Compound & Space group & Case & Method & Result \\
\hline
Mg17Ti7O32 & C2, #5 & - & r2SCAN meta-GGA & density 3.47 g/cc; energy above the convex hull of competing phases 60 meV atom⁻¹; cohesive energy per atom 5.76 eV per atom \\
CrAl3C3 & P6_3/mmc, #194 & compare: mixture & RPBE & RPBE equilibrium volume 11.05 A^3/atom; ΔEf (RPBE) 0.067 eV per atom; maximum atomic moment m_max at the RPBE level 2.41 μB \\
CaTe3 & P4/mmm, #123 & - & r²SCAN+rVV10 & density 5.44 g/cc; energy above the convex hull of competing phases 74 meV atom⁻¹; cohesive energy per atom 3.32 eV per atom; total DOS at the Fermi energy 0.29 per eV per atom \\
LaPt3Al2 & P6/mmm, #191 & neutral Pt vacancy defect & r²SCAN with the RPA's correction & V_Pt formation energy (RPA-corrected) 2.67 eV \\
SrScGe & I4/mmm, #139 & - & r2SCAN meta-GGA & net magnetic moment μ 0.00 μ_B/atom \\
pyrite-type CdSe2 & - & - & r²SCAN+rVV10 & ΔHf -0.46 eV per atom \\
YScGa3 & Cmcm, #63 & - & r2SCAN meta-GGA & net magnetic moment μ 0.00 μ_B/atom \\
Hf3TaWSi3N & P-31m, #162 & (0001) surface & DFT (PBEsol) & surface energy γ 2.61 J m-2 \\